| Formula | Space group | Functional | Remark | Formation energy from the elements [eV/atom] | lab value |
|---|---|---|---|---|---|
| Ba<sub>3</sub>W<sub>2</sub>O<sub>9</sub> | R-3c | GAM | doubtful: it includes the strain energy of another functional's geometry | -2.28 | - |
| In<sub>5</sub>Ga<sub>3</sub>Te<sub>2</sub>Se<sub>4</sub>S<sub>2</sub> | Pm | SG4 | doubtful: it includes the strain energy of another functional's geometry | -0.40 | - |
| CaPtP | P-6m2 | hybrid DFT (HSE06) | doubtful: it includes the strain energy of another functional's geometry | -1.22 | - |
| LiHfZrN<sub>3</sub> | C2/m | DFT (r2SCAN) | - | -1.77 | - |
| Cr<sub>23</sub>C<sub>6</sub> | Fm-3m | SevenNet-l3i5 (machine-learned potential) | - | -0.19 | formation enthalpy -87.2 kcal/mol (298 K) |
| TaW6 | R-3 | DFT (r2SCAN) | - | -0.05 | - |
| W<sub>3</sub>B | Cmcm | DFT (r2SCAN) | - | -0.12 | - |
| Hf<sub>2</sub>Ti<sub>3</sub>Si<sub>4</sub> | P2<sub>1</sub>/c | hybrid DFT (HSE06) | - | -0.95 | - |